Calculated properties

| Formula | Symmetry | System | Functional | Remark | Result |
|---|---|---|---|---|---|
| Sn₂Ta | Fddd, no. 70 | (010) surface, 4.9 Å film | r2SCAN | - | work function 4.2 eV |
| Hf₃C₂N | P-3m1, no. 164 | neutral V_N, 54-atom cell, from the pure elements | PBEsol | - | formation energy 3.2 eV |
| SbGaSe2Te | Pm | sheet, 1 layer | r2SCAN+D3(BJ) | - | calculated smallest direct gap 1.150 eV |
| CuGePSe | R3m | As substituting for Se, 1 in 13 | r2SCAN+SOC | - | density of states within about 0.4 eV of the Fermi level 0.195 states/eV per atom |
| Al₂ScAg₃O₆ | C2/m, no. 12 | - | r2SCAN | doubtful | hole mass (harmonic mean over directions) 2.340 m_e |
| Y2RhPt5 | Pbam | - | LDA | - | density of states within about 0.4 eV of the Fermi level 0.798 states/eV per atom |
| Ni₂La₃N₃P₂ | I4/mmm, no. 139 | (100) surface, 3.8 Å film | r2SCAN | - | surface energy 1.2 J/m² |
| AuBa₂As | Immm, no. 71 | - | DD-RSH-CAM | - | calculated band gap 0.8 eV |